WReS$_{2}$Se$_{2}$ (No. 6) was studied in PET-OMat-S (machine-learned potential) (remark: doubtful: it includes the strain energy of another functional's geometry), where its formation energy per atom equals -0.44 eV per atom. Janus SnSSe was studied in DFT-r2SCAN (remark: doubtful: it includes the strain energy of another functional's geometry), where its formation energy per atom equals -0.43 eV per atom. Within MACE-MPA-0 (machine-learned potential), GeSi$_{7}$ (No. 6) is found to have a formation energy per atom of 0.01 eV per atom. Within MS2, a two-dimensional crystal of Cr$_{2}$Cl$_{3}$Br$_{3}$ (No. 146) (1L) (remark: doubtful: it includes the strain energy of another functional's geometry) is found to have a formation energy per atom of -1.21 eV per atom. A two-dimensional crystal of SnGeSeTe (No. 6) (1L) was studied in DFT-PBE (remark: doubtful: it includes the strain energy of another functional's geometry), where its formation energy per atom equals -0.19 eV per atom. Within PET-MAD-S 1.6 (machine-learned potential), SnSiGe$_{2}$ (No. 44) is found to have a formation energy per atom of 0.07 eV per atom. Within WC, HfZr (No. 187) (remark: doubtful: it includes the strain energy of another functional's geometry) is found to have a formation energy per atom of 0.00 eV per atom. Ga$_{2}$Al$_{2}$P$_{3}$As (No. 8) was studied in r²SCAN+rVV10 (remark: doubtful: it includes the strain energy of another functional's geometry), where its formation energy per atom equals -0.59 eV per atom. Within DFT-PBE, HfTa$_{3}$O$_{8}$ (No. 12) (remark: doubtful: it includes the strain energy of another functional's geometry) is found to have a formation energy per atom of -2.72 eV per atom. Within DFT-r2SCAN, SnSiO$_{4}$ (No. 5) (remark: doubtful: it includes the strain energy of another functional's geometry) is found to have a formation energy per atom of -2.17 eV per atom. Within DFT-r2SCAN, Sc$_{3}$InN$_{4}$ (No. 12) (remark: doubtful: it includes the strain energy of another functional's geometry) is found to have a formation energy per atom of -1.62 eV per atom. Within PBE+D3(BJ), a two-dimensional crystal of Bi$_{2}$Br$_{3}$I$_{3}$ (No. 8) (1L) is found to have a formation energy per atom of -0.82 eV per atom.